DFT results

When bulk As2Se3 (phase not stated) is measured, the smallest direct gap is 2.0 eV (single crystal, 300 K, optical absorption). According to HSE06, a 2D slab of monoclinic As₂Se₃ (arsenic selenide) (C2/m) (1 layer) has a calculated smallest direct gap of 1.384 eV.

According to PBEsol, a neutral In-on-As antisite (site 2 of 2) in In4AlP3As2 (Cm) (30-atom cell, from the pure elements) has a formation energy of 2.12 eV.